Simulation summary

* ScP/AlN(10-10) metal-semiconductor junction: r2SCAN specific interface energy γi 2.53 J/m^2
* Sm/AlN(0001) metal-semiconductor junction: r2SCAN specific interface energy γi 0.27 J/m^2
* HfAl3/Ge(110) metal-semiconductor junction: r2SCAN specific interface energy γi 0.99 J/m^2
* Nb/CdSe(000-1) metal-semiconductor junction: r2SCAN specific interface energy γi 0.06 J/m^2